Simulation summary

We ran DFT-HSE06 on a Sn-on-Mg substitution (next to 2 Ga, 8 Mg and 2 Zn) in GaZnMg6 (Fmmm) (substituted fraction x = 1/24) and found that its substitution energy E_sub is -0.1 eV. When a Mg-on-Co substitution in CoTiSi (P-62m) (substituted fraction x = 1/9) is calculated with DFT-PBEsol, the substitution energy E_sub is 2.0 eV. When a W-on-Zr substitution (site 2 of 3) in ordered Hf0.625Zr0.375C (P3m1) (substituted fraction x = 1/9) is calculated with DFT-r2SCAN, the substitution energy E_sub is 2.2 eV. We ran DFT-HSE06 on a Pt-on-Cu substitution (next to 2 Al, 8 Cu and 2 Ni) in AlCu6Ni (P4/mmm) (substituted fraction x = 1/24) (remark: doubtful: it includes the strain energy of another functional's geometry) and found that its substitution energy E_sub is -1.2 eV. We ran DFT (LDA) on Ir substituting for Si in CrB-type ScSi (Cmcm) (1 in 14) (remark: doubtful: it includes the strain energy of another functional's geometry) and found that its substitution energy E_sub is 0.5 eV. We ran DFT-HSE06 on a K-on-Li substitution (site 2 of 2) in Föppl-structure lithium peroxide (substituted fraction x = 1/16) and found that its substitution energy E_sub is 4.1 eV. When an As-on-vanadium substitution in wakefieldite (yttrium orthovanadate) (substituted fraction x = 1/8) is calculated with DFT-HSE06 (remark: doubtful: it includes the strain energy of another functional's geometry), the substitution energy E_sub is 3.9 eV. When Ru substituting for Co in CaCo2SiP (I4mm) (1 in 10) is calculated with DFT-HSE06 (remark: doubtful: it includes the strain energy of another functional's geometry), the substitution energy E_sub is -1.0 eV. When Fe substituting for Ni in Mg3NiO4 (Pm-3m) (1 in 8) is calculated with DFT-HSE06 (remark: doubtful: it includes the strain energy of another functional's geometry), the substitution energy E_sub is 0.1 eV. We ran DFT-HSE06 on a La-on-Ba substitution in Sn4Pt4Ba3 (I-42m) (substituted fraction x = 1/9) (remark: doubtful: it includes the strain energy of another functional's geometry) and found that its substitution energy E_sub is -0.5 eV. When a Ga-on-Co substitution in CoMnV6 (P4/mmm) (substituted fraction x = 1/4) is calculated with MACE-MPA-0 (machine-learned potential), the substitution energy E_sub is 0.2 eV. We ran PET-OMat-S (machine-learned potential) on a Ba-on-Sr substitution in strontium disilicide (R-3m) (substituted fraction x = 1/8) and found that its substitution energy E_sub is 0.2 eV.